First-principles data

r2SCAN+rVV10 gives the (001) face of In2Se5 (Cc) (top layer Se, then Se and In) a γ_avg of 0.18 J m-2 and an average tensile surface stress (τ_11 + τ_22)/2 of 0.1 N/m. r2SCAN with HSE06 band edges predicts that a Nb monovacancy in niobium iron antimonide (NbFeSb) (F-43m) has a (−1/−2) thermodynamic transition level above the valence band edge of 0.68 eV, a (−1/−2) thermodynamic transition level below the conduction band edge of 0.58 eV, a (−2/−3) thermodynamic transition level above the valence band edge of 1.20 eV and a (−2/−3) thermodynamic transition level below the conduction band edge of 0.07 eV. HSE predicts that the (20-1) surface of Cu2CdGeTeSe3 (Cm) (ending in Ge over CdSe2, from the bulk band edges) has an ionization energy of 5.30 eV. HSE gives the (120) face of Na3GaB4O9 (P21/m) (top layer O, then O, Na and B, from the bulk band edges) an ionization energy of 7.82 eV. HSE predicts that the (100) face of Cs2DyCl5 (Pnma) (top layer 2 Cl, then Cs, Cl, Dy and Cs, from the bulk band edges) (remark: 4f levels left out) has an ionization energy of 7.89 eV. r2SCAN with HSE06 band edges predicts that interstitial N in Ca2NF (Fd-3m) has a (−2/−3) thermodynamic transition level above the valence band edge of 1.67 eV and a (−2/−3) thermodynamic transition level below the conduction band edge of 1.33 eV. HSE gives the (01-1) face of CuAuF5 (P-1) (top layer F, then F and CuAuF, from the bulk band edges) an electron affinity of 6.18 eV. r2SCAN+U gives the (110) surface of KNiPO4·H2O (Pmn21) (ending in H (out of KH) over O, H, O, K (out of KH) and Ni, from the bulk band edges) an ionization energy of 6.01 eV.